cubic perovskite strontium chromite (space group Pm-3m, no. 221) by constrained RPA (on r²SCAN's bands without spin) => Hund's coupling J in the frontier d bands by constrained RPA 0.43 eV, ratio of the cost of moving an electron between two ions to its orbitals' spread by hopping 0.94, ratio U/W of the frontier d bands by constrained RPA 1.37, repulsion U in the frontier d bands by constrained RPA 3.2 eV